Calculated properties

an O vacancy near the interface of amorphous Al2O3 on bixbyite In2O3(001), 4.7 Å into the bixbyite In2O3 from interface 1, total charge 0, reaction: the O vacancy + H2 → 2 H on its cations by DFT-r2SCAN (remark: one path at one site in one model; an end point may not be fully relaxed; only H's modes are counted; not checked against measurements) -> ΔZPE of the forward barrier for H -0.139 eV, zero-point energy correction to the forward activation energy, with deuterium -0.098 eV, ΔZPE of the reverse barrier with hydrogen -0.077 eV, zero-point shift of the backward barrier, ²H -0.054 eV, zero-point energy correction to the reaction energy, with hydrogen -0.062 eV, ZPE correction to the reaction energy (D) -0.044 eV
a-In–Ga–Zn–O with cation ratio In:Ga:Zn = 2:1:3, Ga atom (bonded to 4 O; 3.72 Å from the defect) at an O vacancy holding one H (charge +1; as H on metal; the missing O was bonded to 2 In, 1 Ga and 1 Zn; nearest metals In at 2.1 Å, In at 2.3 Å, Ga at 2.3 Å, Zn at 3.0 Å and Zn at 3.4 Å) by DFT-r2SCAN (remark: such values missed their lab check; a learned potential made the glass) -> gallium-71 quadrupolar coupling C_Q -19.5 MHz, EFG asymmetry parameter η 0.20